DFT-r2SCAN run on Al1 Ca1 Ge2 Pd1 (I-4m2) finished: number of electrons in occupied 4d states per Pd atom = 9.4, centre of gravity of the occupied Pd 4d states with respect to the Fermi energy = -3.78 eV, number of electrons in occupied 3p states per Al atom = 2.1, centre of gravity of the occupied Al 3p states with respect to the Fermi energy = -4.85 eV, number of electrons in occupied 4s states per Ge atom = 1.3, centre of gravity of the occupied Ge 4s states with respect to the Fermi energy = -9.63 eV
DFT-r2SCAN run on Ir5 Pd1 Ti6 (C2/m) finished: C46 = 16.0 GPa
r2SCAN+rVV10 run on Gd1 I2 La1 P1 (P3m1) finished: dNN(Gd–P) = 2.84 angstrom, dNN(La–P) = 2.95 angstrom, dNN(Gd–I) = 3.16 angstrom, dNN(La–I) = 3.27 angstrom
DFT-r2SCAN run on Hf1 Os1 (Pm-3m) finished: unscreened Drude plasma energy = 4.00 eV, position of the lowest plasmon resonance = 15.65 eV, solar absorptance of an opaque sample = 50 %, light transmittance τv of a 10 nm layer = 16 %, average interband dielectric loss factor ε″ over the 800–2500 nm band = 9.9
r2SCAN+U run on O6 Sr2 V1 Zr1 (P-1) finished: electron DOS effective mass = 3.7 m₀, effective density of states at the conduction band edge at 300 K = 1.8e+20 per cm³, energy offset of the next same-spin conduction band = 0.03 eV, hole effective mass mh* = 23 m₀, mdh* = 16 m₀, effective valence band density of states (300 K) = 1.6e+21 per cm³
DFT-r2SCAN run on H1 N1 Na2 O3 S1 (Pccn) finished: mean Na Bader volume = 8.5 Å3, mean N Bader volume = 18.4 Å3, mean H Bader volume = 5.5 Å3, mean S Bader volume = 4.0 Å3, mean O Bader volume = 16.9 Å3
r2SCAN shifted to the HSE06 gap run on I1 Ni1 O6 Rb1 (P312) finished: threshold energy for direct absorption of 1 per micrometer = 3.29 eV, computed onset energy in excess of the band gap Eg = 0.02 eV, threshold energy for direct absorption of 10 per micrometer = 3.49 eV, optical absorption coefficient for vertical transitions at a wavelength of 589 nm = 0.00 per μm, ideal PCE at 0.5 μm absorber thickness (direct transitions only) = 2.3 %
DFT-r2SCAN run on MgNi3In2 (P6/mmm) finished: unscreened Drude plasma energy = 4.97 eV, smallest eigenvalue of the unscreened plasma frequency tensor = 3.33 eV, position of the lowest plasmon resonance = 12.56 eV, quasi-static Q_LSPR (−ε1/ε2) at 633 nm = 0.63, solar absorptance of an opaque sample = 37 %, light transmittance τv of a 10 nm layer = 41 %